InGa2N3 [Cmc2_1, no. 36], gallium vacancy
functional: r²SCAN with HSE06 band edges
remark: further charges may be stable
number of unpaired electrons (q = +3): 0.00
number of unpaired electrons (q = +2): 1
number of unpaired electrons (q = +1): 0.00
number of unpaired electrons (q = 0): 3
number of unpaired electrons (q = -1): 2
number of unpaired electrons (q = -2): 1

YCuO3 [Pbcm], (100) surface, ending in YO2 over O, from the bulk band edges
functional: r2SCAN
electron affinity: 4.43 eV